First-principles data

Task: estimate the r²SCAN result for CeEuAgSi3 (space group Fmmm, #69).
Answer: heat of formation -0.64 eV per atom